Simulation summary

r2SCAN+rVV10 run on MgInAl (P4/nmm), (100) surface, 7.7 Å film finished: γ_surf = 0.82 J/m2
HSE06 run on trigonal SnAg₇Au₃ (P3m1, No. 156), neutral vacant silver site (next to 7 Ag, 2 Au and 2 Sn), 33-atom simulation cell, with respect to the elemental phases (remark: doubtful: it includes the strain energy of another functional's geometry) finished: E_f = 0.43 eV